Computed values

1. SrCu₂Al₃ (Cmcm, orthorhombic), Sn dopant on an Al site (7-fold site), 1 out of 12: r2SCAN-L density of states within about 0.4 eV of the Fermi energy 0.226 states/eV per atom
2. NaH₃Co₂Mo₂O₁₀ (C2/m, monoclinic), Cu dopant on a Co site, 1 out of 4: optPBE-vdW (remark: doubtful) largest atomic spin magnetic moment 2.556 μ_B
3. Sc₃Mn₂IrSn₃ (Amm2, orthorhombic): PBEsol+DMFT largest persistent d-electron local moment in the paramagnet 3.483 μ_B, maximum instantaneous local moment of a d shell 3.636 μ_B
4. NbAu₂ (Cmcm, orthorhombic): r2SCAN+SOC density of states within about 0.4 eV of the Fermi energy 0.542 states/eV per atom
5. Ni₅Sn (R32, rhombohedral), Co dopant on a Ni site (next to 9 Ni and 3 Sn), 1 out of 20: PBEsol (remark: doubtful: the average over energy may be far from the value at the Fermi level itself, and can even change the other way) density of states within about 0.4 eV of the Fermi energy 1.470 states/eV per atom
6. Sc4GaN5 (Immm), (001) surface, 7.8 Å film: PET-OMat-S (machine-learned potential) specific surface energy 2.86 J/m^2
7. LaIrPdGa2 (P4/nmm), (100) surface, 6.4 Å film: PET-OMAD-S (machine-learned potential) specific surface energy 1.16 J/m^2
8. Zr₃Hf₂TiGe₂P (Amm2, orthorhombic): LDA (remark: doubtful: it includes the strain energy of another functional's geometry) formation energy per atom -0.96 eV per atom